compound; symmetry; system; method; remark; single-spin-channel residual resistivity ρ_0 (spin parallel to the initial magnetisation) [μΩ·cm]; spin-resolved residual resistivity for spin opposite to the starting magnetization [μΩ·cm]
RuAl; Pm-3m; randomly placed Ru atoms on Al sites, 2.8 per 100 lattice sites, or 6% of the Al sites, begun with parallel moments, atoms at rest, averaged over directions; PBEsol + Kubo-Greenwood; -; 41; 38
Al3Ti intermetallic; I4/mmm; atomic site-swapping disorder, D0_22, long-range order 0.00, with 1 meaning perfectly ordered and 0 a random alloy, collinear ferromagnetic start, atoms at rest, averaged over directions; r²SCAN + Kubo-Greenwood on PBEsol geometries; "not checked against measurements; a cell changed shape, which a film might not allow; this functional tends to overestimate metals' moments; relaxed without spin"; 240; 230
Co; P6_3/mmc; randomly distributed B interstitials, 3.1 per 100 host sites, ferromagnetic initial configuration, static lattice, directionally averaged; LDA + Kubo-Greenwood on PBEsol geometries; "not checked against measurements; the extrapolation to zero broadening is over 20% unsure; functionals differ widely on it"; 11; 40
Cu; Fm-3m; molybdenum atoms randomly occupying copper lattice sites, 2.9 per 100 host sites, ferromagnetic initial configuration, static lattice, directionally averaged; r²SCAN + Kubo-Greenwood on PBEsol geometries; "over 15% unsure, as the sampled cells differ; this functional tends to overestimate metals' moments; relaxed without spin"; 80; 81
CoAl intermetallic; Pm-3m; atomic site-swapping disorder, S = 0.75 on a scale from 0 (random) to 1 (ordered), ferromagnetic start, no lattice vibrations, directional average; r²SCAN + Kubo-Greenwood on PBEsol geometries; "not checked against measurements; functionals differ widely on it; from only two cells; this functional tends to overestimate metals' moments"; 110; 850